Calculated properties

H$_{2}$O* on Si-terminated Mo$_{3}$Si(110) / detailed balance with unit sticking on optB88-vdW//rev-vdW-DF2 (remark: the same calculation in rev-vdW-DF2 missed its lab check on binding energies) / log10 of the desorption rate constant in s⁻¹ (200 °C): 9.8 / log10 of the desorption rate constant in s⁻¹ (300 °C): 10.8 / log10 of the desorption rate constant in s⁻¹ (400 °C): 11.4
monoclinic HfO$_{2}$ (P21/c) alloyed with Sn at 25% of the metal sites, cell and ions relaxed to zero stress, single Hf$_{24}$Sn$_{8}$O$_{64}$ SQS cell / DFT (LDA) / mean static permittivity (at fixed strain): 17.7 / lowest principal static permittivity (at fixed strain): 14.4 / middle principal static permittivity (at fixed strain): 17.8 / highest principal static permittivity (at fixed strain): 21.0
amorphous In-Ga-Zn oxide (In:Ga:Zn = 5:1:6), O atom (neighbours Zn at 1.98 Å (which has 4 O), Zn at 1.98 Å (4 O), Zn at 2.04 Å (4 O), In at 2.09 Å (5 O); 3.14 Å from the defect) at an O vacancy holding one H (charge +1; as H on metal; the missing O was bonded to 1 In, 1 Ga and 1 Zn; nearest metals Zn at 1.8 Å, Ga at 2.0 Å, In at 2.7 Å, Zn at 3.3 Å and Zn at 3.4 Å) / DFT (r2SCAN) (remark: not checked against measurements; a learned potential made the glass; without the cell's charged background, about 0.2 eV higher per unit of positive charge; with the core hole its sign may differ) / initial-state O 1s binding-energy shift (relative to its element's mean in the defect-free film): 0.07 eV / initial-state O 1s binding-energy shift (relative to the same atom without the defect): -0.16 eV
β-Si3N4 (P63/m), Ge on Si's site next to P on Si's site, charge -1, atom: Ge with 4 N at 1.82 to 1.86 Å, part of the defect / HSE06 ΔSCF on r2SCAN geometries (remark: such values missed their lab check) / core-level Ge 2p binding-energy shift (relative to Ge on Si's site at charge 0): -0.42 eV